First-principles data

Zr5V2H13 [I-4m2, tetragonal] / r²SCAN / cell volume per atom 9 A^3/atom
KRuO3 [P63/mmc] / r2SCANh / theoretical E_g (direct) 2.26 eV / density ρ 4.11 g/cm^3